Calculated properties

We ran HSE06 hybrid DFT on the orthorhombic K3LiO7P2 (1 1 0) surface (space group C2221) (terminated by O over Li and O, from the bulk band edges) and found that its electron affinity χ is 0.03 eV.

When the orthorhombic Ba2FeS5Sb (0 1 1) surface (space group Pnma) (terminated by BaS over SbS2, from the bulk band edges) is calculated with HSE06 hybrid DFT, the electron affinity χ is 2.75 eV.

When the (110) surface of HgBeS2 (space group Pna21) (ending in Hg over S, from the bulk band edges) is calculated with r2SCAN meta-GGA, the electron affinity χ is 4.28 eV.

We ran r2SCAN meta-GGA on a (0 1 0)-oriented surface of zuktamrurite (FeP2) (terminated by P over Fe, from the bulk band edges) and found that its electron affinity χ is 5.27 eV.

We ran r2SCAN+rVV10 on the orthorhombic CdHgS2 (0 1 0) surface (space group Pmn21) (terminated by HgS over HgS, from the bulk band edges) and found that its electron affinity χ is 5.37 eV.

We ran r2SCAN meta-GGA on the (11-1) surface of Be2Sn2AsP3 (space group C2) (ending in P over BeSn, from the bulk band edges) and found that its electron affinity χ is 4.27 eV.

We ran HSE06 hybrid DFT on the triclinic C30H28Co2N6O10 (1 0 0) surface (space group P-1) (terminated by H (out of CH2) over HO (out of C2H3O), O, H (out of CoHO), CoO (out of CoHO), CH, H, CHNO, CN, CH, C2H2 (out of C2H3O), C, C, CHNO, CH2, CH (out of CH2) and 2 C, from the bulk band edges) and found that its electron affinity χ is 2.05 eV.

When the rhombohedral In7Te10 (10-11) surface (space group R32) (terminated by InTe0.5 (out of In2Te2) over InTe2, In, Te, In, 2 Te, In, In, Te, Te, Te, Te, Te, In, In, 2 Te, In, Te, In, InTe2, In2Te2 and Te, from the bulk band edges) is calculated with HSE06 hybrid DFT, the electron affinity χ is 3.70 eV.

We ran r2SCAN meta-GGA on the trigonal O9Ta2Zn4 (10-10) surface (space group P-3c1) (terminated by Zn2O2 over O, from the bulk band edges) and found that its electron affinity χ is 2.98 eV.

When the (100) surface of Ba3Al4O9 (space group P-1) (ending in BaO over Ba, from the bulk band edges) is calculated with HSE06 hybrid DFT, the electron affinity χ is 0.22 eV.

When the rhombohedral B6Ba2CaO12 (10-110) surface (space group R-3c) (terminated by O over O and O, from the bulk band edges) is calculated with HSE06 hybrid DFT, the electron affinity χ is 0.86 eV.

When the (100) surface of Ba2InTaO6 (space group Fm-3m) (ending in InTaO4 over O, from the bulk band edges) is calculated with r2SCAN meta-GGA, the electron affinity χ is 1.43 eV.

When the (010) surface of Ag3PSe4 (space group Pmn21) (ending in 2 Se over 2 Ag, from the bulk band edges) is calculated with r2SCAN meta-GGA, the electron affinity χ is 4.55 eV.

We ran HSE06 hybrid DFT on the rhombohedral O4SiZn2 (21-31) surface (space group R-3) (terminated by Zn over Zn and 3 O, from the bulk band edges) and found that its electron affinity χ is 3.63 eV.

When the (010) surface of CsOH·2H2O (space group Pca21) (ending in O over H, from the bulk band edges) is calculated with r2SCAN meta-GGA, the electron affinity χ is 0.61 eV.

We ran r2SCAN+rVV10 on the monoclinic C2H10AlB5N2O10 (1 0 0) surface (space group Pc) (terminated by O over BO, from the bulk band edges) and found that its electron affinity χ is 2.82 eV.

When the orthorhombic BaNb2O6 (0 1 0) surface (space group Pbam) (terminated by half a plane of Ba over O, from the bulk band edges) is calculated with HSE06 hybrid DFT, the electron affinity χ is 2.48 eV.

We ran r2SCAN meta-GGA on the (10-12) surface of CaZn2As2 (space group P-3m1) (ending in half a plane of Ca over Zn, from the bulk band edges) and found that its electron affinity χ is 2.53 eV.

We ran r2SCAN meta-GGA on the (110) surface of BaSrHf2O6 (space group I-42m) (ending in O over Hf2O2, from the bulk band edges) and found that its electron affinity χ is 1.40 eV.

When the monoclinic MoNaO5Sb (1 1 0) surface (space group P21/c) (terminated by Na over O, from the bulk band edges) is calculated with r2SCAN meta-GGA, the electron affinity χ is 2.65 eV.

We ran r2SCAN meta-GGA on the monoclinic Ca2InO6Rh (1 0 -1) surface (space group P21/c) (terminated by O over O, O and Ca2InRh, from the bulk band edges) and found that its electron affinity χ is 5.30 eV.

When the monoclinic MoN4Sr3 (1 1 0) surface (space group C2/c) (terminated by half a plane of N over N, from the bulk band edges) is calculated with r2SCAN meta-GGA, the electron affinity χ is 2.20 eV.

When the triclinic Ba3O11Te4 (0 0 1) surface (space group P-1) (terminated by Te over BaO3, from the bulk band edges) is calculated with HSE06 hybrid DFT, the electron affinity χ is 1.24 eV.

When the tetragonal Al2AsSb (0 0 1) surface (space group P-4m2) (terminated by half a plane of Al over As, from the bulk band edges) is calculated with r2SCAN+rVV10, the electron affinity χ is 4.32 eV.